DFT results

When ordered In0.25Al0.5Ga0.25As0.5Sb0.5 in Pm is calculated with HSE06, the ΔHf is -0.36 eV per atom. We ran r2SCAN+D3(BJ)-ATM on TaNS in C2/m and found that its ΔHf is -1.01 eV per atom. We ran r2SCAN+SOC on Cd4YSr in I-4m2 and found that its ΔHf is -0.24 eV per atom. When BiNaSSe in R3m is calculated with r2SCAN, the ΔHf is -0.87 eV per atom.